Computed values

YCrB4 (Pbam), (010) surface, ending in 2 B over Y by DFT (r2SCAN) → outer atoms move out from slab middle (B) -0.13 Å
monoclinic Cs$_{2}$CrH$_{4}$F$_{10}$ (P2$_{1}$/c, no. 14), (011) surface plane, outermost layer HF (out of HF$_{2}$), subsurface F (out of HF$_{2}$) and CsH$_{2}$F by r²SCAN+U → outer atoms move out from slab middle (F) 0.12 Å, outer atoms move out from slab middle (H) -0.94 Å
tetragonal Ti$_{5}$RhSb$_{2}$ (I4/mcm, no. 140), (101) surface plane, outermost layer a half-occupied layer of TiRh, subsurface Ti by DFT (r2SCAN) → outer atoms move out from slab middle (Ti) -0.29 Å, outer atoms move out from slab middle (Rh) 0.00 Å
tetragonal LaMoAsO (P4/nmm, no. 129), (102) surface plane, outermost layer MoO, subsurface As by DFT (r2SCAN) → outer atoms move out from slab middle (Mo) -0.60 Å, outer atoms move out from slab middle (O) 0.08 Å
rhombohedral Ni$_{2}$Ge(BO$_{3}$)$_{2}$ (R$\bar{3}$, no. 148), (01$\bar{1}$5) surface plane, outermost layer O, subsurface NiBO$_{2}$ by r²SCAN+U+rVV10 → outer atoms move out from slab middle (O) -0.78 Å
tetragonal TiTaMoGa (P4mm, no. 99), (100) surface plane, outermost layer a half-occupied layer of MoGa, subsurface TiTa by DFT (r2SCAN) → outer atoms move out from slab middle (Mo) -0.22 Å, outer atoms move out from slab middle (Ga) -0.18 Å
monoclinic CaGe(PO$_{4}$)$_{2}$ (C2/m, no. 12), (101) surface plane, outermost layer 2 O, subsurface 2 O and P by DFT (r2SCAN) → outer atoms move out from slab middle (O) -0.21 Å
orthorhombic MgCd$_{3}$Te$_{4}$ (Amm2, no. 38), (010) surface plane, outermost layer a half-occupied layer of Cd$_{2}$Te$_{2}$, subsurface MgCdTe$_{2}$ by r²SCAN+rVV10 → outer atoms move out from slab middle (Te) 0.20 Å, outer atoms move out from slab middle (Cd) -0.64 Å